DFT results

Calculations on LiMgAlF₆ in P2, No. 3 (species: Li) with r²SCAN yield an energy given off on taking up solid Li of 1.16 eV per atom and a mass that the first step takes up as Li of 4.0 %.